Calculated properties

1. aqueous half-reaction [MoF3(OH)2(H2O)]⁻ + H⁺ + e⁻ ⇌ [MoF3(OH)(H2O)2]⁻: LC-ωPBE-D3(BJ)/SMD//B3LYP-D4 with no outer waters (remark: the same calculation in ωB97M-V/SMD missed its lab check; the method's mean absolute error on like measurements is 0.44 V) standard electrode potential vs SHE -0.31 V
2. Si2N2O (Cmc2_1), Zn atom occupying a Si lattice site, charge -1, spin 1/2, about C1 symmetry: HSE06 combined contribution of all nitrogen atoms to the net spin magnetisation 0.93 electrons, combined contribution of all oxygen atoms to the net spin magnetisation 0.05 electrons, combined contribution of all silicon atoms to the net spin magnetisation 0.01 electrons, combined contribution of all zinc atoms to the net spin magnetisation 0.02 electrons
3. dissociation of adsorbed cyclo[C(CH2CH3)(O)CHCHCHCH] into adsorbed EtCp and adsorbed O on the Rh(111) surface: rev-vdW-DF2 (remark: not checked against measurements) Δ_rE for separately adsorbed species -1.02 eV
4. the gas-phase dissociative ionization e⁻ + Mo(SiMe3)F5 → MoF5 + SiMe3⁺ + 2 e⁻: ωB97M-V//ωB97X-D3(BJ) (remark: not checked against measurements; the neutral has a lower form) 0 K thermochemical threshold energy 7.62 eV
5. coherent rutile TiO2/SiO2 multilayer with periodic (110) stacking, 1 and 1 cation planes in turn, stress-free, space group Pmm2, the ideal rutile cell's axes a ≤ b: r²SCAN+rVV10 (remark: not checked against measurements) a-axis lattice constant 4.421 Å, length of lattice vector b 4.421 Å, c-axis lattice constant 2.797 Å, formula-unit volume 27.34 Å^3, largest deviation of α, β or γ from 90° 0.2 deg
6. the gas-phase reaction AuMe3(CO) → AuMe3 + CO: PBE0-D3(BJ) Au-C internuclear distance to the outgoing ligand in the undissociated reactant 1.972 Å, total Wiberg-Mayer bond index to the leaving ligand 0.52, relaxed force constant of the dissociating bond 202 N/m, sum of Bader atomic charges over the leaving ligand in the reactant 0.05 e, unrelaxed electronic dissociation energy 131 kJ mol⁻¹
7. wurtzite AlN with Sr on 4.17% of the cation sites and Ti on 4.17% of the cation sites, stress-free, one quasi-random Al44Sr2Ti2N48 cell: r²SCAN+rVV10 mean Bader net atomic charge on aluminum 2.50 e, mean Bader net atomic charge on strontium 1.40 e, mean Bader net atomic charge on titanium 2.05 e, mean Bader net atomic charge on nitrogen -2.43 e
8. Cu3Al intermetallic (Pmmn), Cu vacancy, with the a axis shorter than b: PBEsol (remark: the same calculation in r2SCAN missed its lab check on diffusion in compounds) E_a of diffusion along [001], formation energy included, stoichiometric material at 300 °C 1.99 eV
9. wurtzite AlN with Zn on 12.5% of the cation sites and Zr on 12.5% of the cation sites, stress-free, one quasi-random Al36Zn6Zr6N48 cell: PBEsol static dielectric constant perpendicular to c at fixed strain 10.04, static dielectric constant along c at fixed strain 15.05
10. dissociation step *Ir(CO)3 → *Ir(CO)2 + *CO on the (111) facet of Ir: optB88-vdW//rev-vdW-DF2 (remark: this method puts whole depositions too far uphill) Δ_rE for separately adsorbed species -0.31 eV
11. gas-phase reaction AlCl2(NHtBu) → AlCl2(NH2) + Me2C=CH2: r²SCAN-D4//PBE0-D3(BJ) (remark: not checked against measurements) H_TS − H_reactants at 298 K, single step 272.3 kJ mol⁻¹
12. cleavage of the ReCl–O bond in gas-phase ReOCl: B2GP-PLYP-D3(BJ)//ωB97X-D3(BJ) (remark: not checked against measurements; a ground state's spin is unsure) BDE(0 K) 6.83 eV
13. Ru(0001) (clean surface), ordered monolayer of the carboxylic acid C3H6O2 (R-COOH → RCOO* + ½ H2, R = ethyl): rev-vdW-DF2 (remark: this kind of calculation missed its lab check) energetically most favorable coverage on a per-molecule basis (out of 3.97, 4.54 and 5.29) 4.54 molecules/nm²
14. 4H-SiC, Ni interstitial, 4H polytype, neutral, 1e20 defects/cm³: r²SCAN + T-matrix and Boltzmann transport (remark: this method missed its lab check) lattice thermal conductivity perpendicular to the c axis at 300 K 205 W/m·K, lattice contribution to the thermal conductivity in the c direction at 300 K 175 W/m·K
15. gaseous InMe3(py), name: trimethyl(pyridine)indium: ωB97M-V without VV10//ωB97X-D3(BJ) permanent electric dipole moment 5.77 D
16. Ge substituting for one Si atom at a depth of 0.6 Å in Co/Si-terminated CoSi(100): RPBE on rescaled rev-vdW-DF2 geometries (remark: the same calculation in rev-vdW-DF2 missed its lab check on pure metals; the clean slab may be magnetic) substitution energy of Ge for Si relative to bulk Ge and bulk Si 0.56 eV